Computed values

PBE0-D3(BJ)/SMD//B3LYP-D4 run on aqueous cleavage of the Si-O bond of Si(OH)3-OH by OH⁻ with N(CH3)4⁺, 3 extra explicit H2O, [preassociated etchant] = 1 M, associative mechanism (remark: this method missed its lab check; the change with temperature is unreliable) finished: log10(k_Eyring/s⁻¹) per bond at 80 °C with 1 mol/L pre-associated etchant = 4.6
ωB97M-V/C-PCM//B3LYP-D4 run on Si–N bond cleavage in the silicon nitride cluster model Si(OH)2F-NHSiH3 by F⁻ with NH4⁺ in aqueous solution, 3 extra explicit H2O, [preassociated etchant] = 1 M, associative mechanism (remark: this method missed its lab check; the change with temperature is unreliable; ωB97M-V's Si-N barriers are far below those from measured etch rates) finished: log10(k_Eyring/s⁻¹) per bond at 80 °C with 1 mol/L pre-associated etchant = 7.3
LC-ωPBE-D3(BJ)/SMD//B3LYP-D4 run on the aqueous cleavage of the In-P bond of In(OH)2(H2O)-PH2 (a cluster model of InP) by OH⁻, 6 further explicit waters, etchant at 1 mol/L, hydrolysis (remark: this method missed its lab check; the change with temperature is unreliable; the metal has fewer neighbors than in many solids, so may react far more easily than its film; the metal may hold too few waters; ωB97M-V's barriers on metals are below measured ones) finished: log10 of the reaction rate per bond in 1/s from the Eyring equation at 80 °C with 1 M etchant = -1.8
LC-ωPBE-D3(BJ)/SMD//B3LYP-D4 run on H3O⁺-assisted cleavage of the Ga–N bond by HF in water for the GaF2(H2O)-NHGa(OH)2(H2O) cluster model of GaN, 1 M pre-complexed etchant, +3 explicit H2O, new metal-ligand bond forms first (remark: this method missed its lab check; the change with temperature is unreliable; the metal has fewer neighbors than in many solids, so may react far more easily than its film; the metal may hold too few waters; ωB97M-V's barriers on metals are below measured ones; forms with a further bridge, which can be much lower, were left out) finished: log10(k_Eyring/s⁻¹) per bond at 80 °C with 1 mol/L pre-associated etchant = 3.1